{"formula": "La,Ti-codoped polar orthorhombic (Pca2_1) Hf0.5Zr0.5O2 with La on 12.5% and Ti on 6.25% of the cation sites and compensating vacancies on 3.12% of the O sites", "case": "stress-free, one Hf13Zr13La4Ti2O62 SQS, homogeneous ferroelectric reversal, oxygen shifting across the cation planes via the Pbcm phase", "xc": "PBEsol", "remark": "the same calculation in r2SCAN+rVV10 missed its lab check; includes an atom's hop to another site; real films switch at far lower fields", "intrinsic coercive field from the path's steepest slope (forward) [MV/cm]": 21.0, "intrinsic coercive field from the path's steepest slope (backward) [MV/cm]": 37.8}
{"formula": "polar orthorhombic (Pca21) ZrO2 with Mg on 3.12% of the cation sites and compensating vacancies on 1.56% of the O sites", "case": "(001) film at +2% biaxial strain, one quasi-random Zr31MgO63 cell, uniform polarization reversal with the polar and spacer layers swapping roles", "xc": "r²SCAN", "remark": "the same calculation in r2SCAN+rVV10 missed its lab check; real films switch at far lower fields", "intrinsic coercive field from the path's steepest slope (forward) [MV/cm]": 30.6, "intrinsic coercive field from the path's steepest slope (backward) [MV/cm]": 23.9}
{"formula": "polar orthorhombic (Pca21) HfO2 with Sn on 6.25% of the cation sites and uncompensated vacancies on 1.56% of the O sites", "case": "stress-free, one quasi-random Hf30Sn2O63 cell, uniform polarization reversal with oxygen crossing the cation planes, through Pbcm", "xc": "r²SCAN", "remark": "the same calculation in r2SCAN+rVV10 missed its lab check; real films switch at far lower fields", "intrinsic coercive field from the path's steepest slope (forward) [MV/cm]": 16.5, "intrinsic coercive field from the path's steepest slope (backward) [MV/cm]": 17.7}
{"formula": "Al,Y-codoped polar orthorhombic (Pca2_1) Hf0.5Zr0.5O2 with Al on 3.12% and Y on 3.12% of the cation sites and compensating vacancies on 1.56% of the O sites", "case": "stress-free, one Hf15Zr15AlYO63 SQS, homogeneous ferroelectric reversal, oxygen shifting across the cation planes via the Pbcm phase", "xc": "PBEsol", "remark": "the same calculation in r2SCAN+rVV10 missed its lab check; real films switch at far lower fields", "intrinsic coercive field from the path's steepest slope (forward) [MV/cm]": 14.6, "intrinsic coercive field from the path's steepest slope (backward) [MV/cm]": 14.1}
{"formula": "vacancy-compensated Y-doped Pca2₁ ZrO2, Y on 6.25% of cation sites and vacancies on 1.56% of O sites", "case": "(111) layer under equibiaxial strain of +1%, one Zr30Y2O63 special quasi-random cell, domain-wall-free polarization reversal through the tetragonal phase", "xc": "PBEsol", "remark": "the same calculation in r2SCAN+rVV10 missed its lab check; real films switch at far lower fields", "intrinsic coercive field from the path's steepest slope (forward) [MV/cm]": 6.7, "intrinsic coercive field from the path's steepest slope (backward) [MV/cm]": 5.4}
{"formula": "Al/Ta co-substituted Pca2₁ HfO2 (Al on 6.25% of cation sites, Ta on 6.25% of cation sites)", "case": "σ = 0, Hf28Al2Ta2O64 SQS (one configuration), homogeneous P reversal through P4_2/nmc", "xc": "PBEsol", "remark": "the same calculation in r2SCAN+rVV10 missed its lab check; the tetragonal structure is distorted; real films switch at far lower fields", "intrinsic coercive field from the path's steepest slope (forward) [MV/cm]": 11.9, "intrinsic coercive field from the path's steepest slope (backward) [MV/cm]": 14.4}
{"formula": "polar orthorhombic (Pca21) Hf0.5Zr0.5O2 with Gd on 6.25% of the cation sites and compensating vacancies on 1.56% of the O sites", "case": "(001) film at -2% biaxial strain, one quasi-random Hf15Zr15Gd2O63 cell, uniform polarization reversal with the polar and spacer layers swapping roles", "xc": "PBEsol", "remark": "the same calculation in r2SCAN+rVV10 missed its lab check; real films switch at far lower fields", "intrinsic coercive field from the path's steepest slope (forward) [MV/cm]": 10.4, "intrinsic coercive field from the path's steepest slope (backward) [MV/cm]": 6.7}
{"formula": "vacancy-compensated La-doped Pca2₁ Hf0.5Zr0.5O2, La on 6.25% of cation sites and vacancies on 1.56% of O sites", "case": "-3% biaxially strained (111) film, disorder represented by a single Hf15Zr15La2O63 SQS, concerted polarization flip, polar and spacer layers exchanging roles", "xc": "r²SCAN", "remark": "the same calculation in r2SCAN+rVV10 missed its lab check; real films switch at far lower fields", "intrinsic coercive field from the path's steepest slope (forward) [MV/cm]": 9.6, "intrinsic coercive field from the path's steepest slope (backward) [MV/cm]": 5.2}
{"formula": "Lu/Ta co-substituted Pca2₁ ZrO2 (Lu on 6.25% of cation sites, Ta on 6.25% of cation sites)", "case": "σ = 0, Zr28Lu2Ta2O64 SQS (one configuration), homogeneous P reversal through P4_2/nmc", "xc": "PBEsol", "remark": "the same calculation in r2SCAN+rVV10 missed its lab check; probably an upper bound; real films switch at far lower fields", "intrinsic coercive field from the path's steepest slope (forward) [MV/cm]": 11.4, "intrinsic coercive field from the path's steepest slope (backward) [MV/cm]": 10.3}
{"formula": "polar orthorhombic (Pca21) ZrO2 with Ca on 3.12% of the cation sites, compensating vacancies on 1.56% of the O sites and uncompensated vacancies on 1.56% of the O sites", "case": "stress-free, one quasi-random Zr31CaO62 cell, uniform polarization reversal with the polar and spacer layers swapping roles", "xc": "PBEsol", "remark": "the same calculation in r2SCAN+rVV10 missed its lab check; real films switch at far lower fields", "intrinsic coercive field from the path's steepest slope (forward) [MV/cm]": 8.1, "intrinsic coercive field from the path's steepest slope (backward) [MV/cm]": 4.6}
{"formula": "Al,Sc-codoped polar orthorhombic (Pca2_1) ZrO2 with Al on 3.12% and Sc on 3.12% of the cation sites and compensating vacancies on 1.56% of the O sites", "case": "mechanically free, single SQS configuration Zr30AlScO63, uniform polarization flip, spacer layers turn polar and polar layers turn into spacers", "xc": "LDA", "remark": "the same calculation in r2SCAN+rVV10 missed its lab check; real films switch at far lower fields", "intrinsic coercive field from the path's steepest slope (forward) [MV/cm]": 9.3, "intrinsic coercive field from the path's steepest slope (backward) [MV/cm]": 6.6}
{"formula": "wurtzite AlN with Lu on 16.7% of the cation sites", "case": "(0001) film at +1% biaxial strain, one quasi-random Al40Lu8N48 cell, uniform polarization reversal through the layered hexagonal structure", "xc": "r²SCAN+rVV10", "remark": "this method missed its lab check; real films switch at far lower fields", "intrinsic coercive field from the path's steepest slope (forward) [MV/cm]": 28.4, "intrinsic coercive field from the path's steepest slope (backward) [MV/cm]": 28.4}
{"formula": "Ce-substituted Pca2₁ Hf0.5Zr0.5O2, 6.25% of cation sites", "case": "0% biaxially strained (001) film, disorder represented by a single Hf15Zr15Ce2O64 SQS, concerted polarization flip, polar and spacer layers exchanging roles", "xc": "r²SCAN+rVV10", "remark": "this method missed its lab check; real films switch at far lower fields", "intrinsic coercive field from the path's steepest slope (forward) [MV/cm]": 12.3, "intrinsic coercive field from the path's steepest slope (backward) [MV/cm]": 12.2}
{"formula": "vacancy-compensated Sc-doped Pca2₁ Hf0.5Zr0.5O2, Sc on 6.25% of cation sites and vacancies on 1.56% of O sites", "case": "Hf15Zr15Sc2O63 SQS (one configuration), (001) film strained biaxially by +3%, collective polarization reversal, anions crossing the cation planes, Pbcm-mediated", "xc": "LDA", "remark": "the same calculation in r2SCAN+rVV10 missed its lab check; real films switch at far lower fields", "intrinsic coercive field from the path's steepest slope (forward) [MV/cm]": 15.6, "intrinsic coercive field from the path's steepest slope (backward) [MV/cm]": 15.2}
{"formula": "Sn-doped polar orthorhombic (Pca2_1) ZrO2 with Sn on 6.25% of the cation sites and uncompensated vacancies on 1.56% of the O sites", "case": "stress-free, one Zr30Sn2O63 SQS, homogeneous ferroelectric reversal, oxygen shifting across the cation planes via the Pbcm phase", "xc": "r²SCAN+rVV10", "remark": "this method missed its lab check; real films switch at far lower fields", "intrinsic coercive field from the path's steepest slope (forward) [MV/cm]": 12.5, "intrinsic coercive field from the path's steepest slope (backward) [MV/cm]": 12.4}
{"formula": "wurtzite GaN with O on 6.25% of the anion sites and compensating vacancies on 2.08% of the cation sites", "case": "stress-free, Ga47N45O3 cell, uniform polarization reversal through the layered hexagonal structure", "xc": "PBEsol", "remark": "the same calculation in r2SCAN+rVV10 missed its lab check; real films switch at far lower fields", "intrinsic coercive field from the path's steepest slope (forward) [MV/cm]": 39.0, "intrinsic coercive field from the path's steepest slope (backward) [MV/cm]": 39.0}
{"formula": "vacancy-compensated La-doped Pca2₁ Hf0.5Zr0.5O2, La on 6.25% of cation sites and vacancies on 1.56% of O sites", "case": "σ = 0, Hf15Zr15La2O63 SQS (one configuration), homogeneous P reversal through P4_2/nmc", "xc": "LDA", "remark": "the same calculation in r2SCAN+rVV10 missed its lab check; the tetragonal structure is distorted; real films switch at far lower fields", "intrinsic coercive field from the path's steepest slope (forward) [MV/cm]": 18.2, "intrinsic coercive field from the path's steepest slope (backward) [MV/cm]": 7.8}
{"formula": "Lu/Nb co-substituted Pca2₁ HfO2 (Lu on 6.25% of cation sites, Nb on 6.25% of cation sites)", "case": "σ = 0, Hf28Lu2Nb2O64 SQS (one configuration), homogeneous P reversal through P4_2/nmc", "xc": "LDA", "remark": "the same calculation in r2SCAN+rVV10 missed its lab check; real films switch at far lower fields", "intrinsic coercive field from the path's steepest slope (forward) [MV/cm]": 16.9, "intrinsic coercive field from the path's steepest slope (backward) [MV/cm]": 17.6}
{"formula": "vacancy-compensated Sc-doped Pca2₁ ZrO2, Sc on 6.25% of cation sites and vacancies on 1.56% of O sites", "case": "σ = 0, Zr30Sc2O63 SQS (one configuration), homogeneous P reversal through P4_2/nmc", "xc": "LDA", "remark": "the same calculation in r2SCAN+rVV10 missed its lab check; real films switch at far lower fields", "intrinsic coercive field from the path's steepest slope (forward) [MV/cm]": 8.2, "intrinsic coercive field from the path's steepest slope (backward) [MV/cm]": 8.1}
{"formula": "wurtzite Al0.67Sc0.33N with Zn on 12.5% of the cation sites and compensating vacancies on 4.17% of the N sites", "case": "stress-free, one quasi-random Al26Sc16Zn6N46 cell, uniform polarization reversal through the layered hexagonal structure", "xc": "r²SCAN", "remark": "the same calculation in r2SCAN+rVV10 missed its lab check; real films switch at far lower fields", "intrinsic coercive field from the path's steepest slope (forward) [MV/cm]": 14.2, "intrinsic coercive field from the path's steepest slope (backward) [MV/cm]": 7.8}
{"formula": "Si-doped polar orthorhombic (Pca2_1) ZrO2 with Si on 3.12% of the cation sites and uncompensated vacancies on 1.56% of the O sites", "case": "stress-free, one Zr31SiO63 SQS, homogeneous ferroelectric reversal, oxygen shifting across the cation planes via the Pbcm phase", "xc": "r²SCAN+rVV10", "remark": "this method missed its lab check; real films switch at far lower fields", "intrinsic coercive field from the path's steepest slope (forward) [MV/cm]": 14.5, "intrinsic coercive field from the path's steepest slope (backward) [MV/cm]": 15.5}
{"formula": "vacancy-compensated Ca-doped Pca2₁ Hf0.5Zr0.5O2, Ca on 3.12% of cation sites and vacancies on 1.56% of O sites", "case": "Zr16Hf15CaO63 SQS (one configuration), (001) film strained biaxially by +1%, collective polarization reversal, anions crossing the cation planes, Pbcm-mediated", "xc": "LDA", "remark": "the same calculation in r2SCAN+rVV10 missed its lab check; real films switch at far lower fields", "intrinsic coercive field from the path's steepest slope (forward) [MV/cm]": 17.1, "intrinsic coercive field from the path's steepest slope (backward) [MV/cm]": 17.1}
{"formula": "HfO2 in space group Pca2₁ (No. 29)", "case": "(111) film, +1% biaxial strain, homogeneous switching with exchange of the polar and spacer layers", "xc": "LDA", "remark": "the same calculation in r2SCAN+rVV10 missed its lab check; real films switch at far lower fields", "intrinsic coercive field from the path's steepest slope (forward) [MV/cm]": 20.1, "intrinsic coercive field from the path's steepest slope (backward) [MV/cm]": 20.1}
{"formula": "Y/Nb co-substituted Pca2₁ ZrO2 (Y on 6.25% of cation sites, Nb on 6.25% of cation sites)", "case": "Zr28Y2Nb2O64 SQS (one configuration), (001) film strained biaxially by 0%, collective polarization reversal, anions crossing the cation planes, Pbcm-mediated", "xc": "r²SCAN", "remark": "the same calculation in r2SCAN+rVV10 missed its lab check; real films switch at far lower fields", "intrinsic coercive field from the path's steepest slope (forward) [MV/cm]": 14.6, "intrinsic coercive field from the path's steepest slope (backward) [MV/cm]": 14.6}
{"formula": "vacancy-compensated Ba-doped Pca2₁ HfO2, Ba on 3.12% of cation sites and vacancies on 1.56% of O sites", "case": "+3% biaxially strained (111) film, disorder represented by a single Hf31BaO63 SQS, concerted polarization flip, polar and spacer layers exchanging roles", "xc": "LDA", "remark": "the same calculation in r2SCAN+rVV10 missed its lab check; real films switch at far lower fields", "intrinsic coercive field from the path's steepest slope (forward) [MV/cm]": 14.9, "intrinsic coercive field from the path's steepest slope (backward) [MV/cm]": 14.2}
{"formula": "polar orthorhombic (Pca21) HfO2 with In on 6.25% of the cation sites and compensating vacancies on 1.56% of the O sites", "case": "stress-free, one quasi-random Hf30In2O63 cell, uniform polarization reversal through the tetragonal structure", "xc": "PBEsol", "remark": "the same calculation in r2SCAN+rVV10 missed its lab check; real films switch at far lower fields", "intrinsic coercive field from the path's steepest slope (forward) [MV/cm]": 16.2, "intrinsic coercive field from the path's steepest slope (backward) [MV/cm]": 16.0}
{"formula": "Ga/F co-substituted polar orthorhombic Hf0.5Zr0.5O2, Ga at 6.25% of the cation sublattice and F at 3.12% of the anion sublattice", "case": "σ = 0, Hf15Zr15Ga2O62F2 SQS (one configuration), homogeneous P reversal through P4_2/nmc", "xc": "PBEsol", "remark": "the same calculation in r2SCAN+rVV10 missed its lab check; the tetragonal structure is distorted; real films switch at far lower fields", "intrinsic coercive field from the path's steepest slope (forward) [MV/cm]": 12.6, "intrinsic coercive field from the path's steepest slope (backward) [MV/cm]": 8.7}
{"formula": "vacancy-compensated Bi-doped Pca2₁ ZrO2, Bi on 6.25% of cation sites and vacancies on 1.56% of O sites", "case": "mechanically free, single SQS configuration Zr30Bi2O63, uniform polarization flip, spacer layers turn polar and polar layers turn into spacers", "xc": "LDA", "remark": "the same calculation in r2SCAN+rVV10 missed its lab check; real films switch at far lower fields", "intrinsic coercive field from the path's steepest slope (forward) [MV/cm]": 9.3, "intrinsic coercive field from the path's steepest slope (backward) [MV/cm]": 4.8}
{"formula": "Zr-substituted Pca2₁ HfO2, 25% of cation sites", "case": "σ = 0, Hf24Zr8O64 SQS (one configuration), homogeneous P reversal through P4_2/nmc", "xc": "LDA", "remark": "the same calculation in r2SCAN+rVV10 missed its lab check; real films switch at far lower fields", "intrinsic coercive field from the path's steepest slope (forward) [MV/cm]": 17.1, "intrinsic coercive field from the path's steepest slope (backward) [MV/cm]": 17.0}
{"formula": "In/Nb co-substituted Pca2₁ ZrO2 (In on 6.25% of cation sites, Nb on 6.25% of cation sites)", "case": "stress-free, one Zr28In2Nb2O64 SQS, homogeneous ferroelectric reversal, oxygen shifting across the cation planes via the Pbcm phase", "xc": "PBEsol", "remark": "the same calculation in r2SCAN+rVV10 missed its lab check; real films switch at far lower fields", "intrinsic coercive field from the path's steepest slope (forward) [MV/cm]": 14.1, "intrinsic coercive field from the path's steepest slope (backward) [MV/cm]": 13.7}
{"formula": "w-Al0.83Sc0.17N:Gd with Gd at 12.5% of cation sites", "case": "cell relaxed to zero stress, single Al34Sc8Gd6N48 SQS, all units switched together via the layered hexagonal phase", "xc": "LDA", "remark": "the same calculation in r2SCAN+rVV10 missed its lab check; real films switch at far lower fields", "intrinsic coercive field from the path's steepest slope (forward) [MV/cm]": 15.2, "intrinsic coercive field from the path's steepest slope (backward) [MV/cm]": 17.3}
{"formula": "hafnium-doped wurtzite Al0.75Sc0.25N (12.5% of the cation sites) with 4.17% compensating cation vacancies", "case": "cell relaxed to zero stress, single Al28Sc12Hf6N48 SQS, all units switched together via the layered hexagonal phase", "xc": "r²SCAN", "remark": "the same calculation in r2SCAN+rVV10 missed its lab check; real films switch at far lower fields", "intrinsic coercive field from the path's steepest slope (forward) [MV/cm]": 9.8, "intrinsic coercive field from the path's steepest slope (backward) [MV/cm]": 9.5}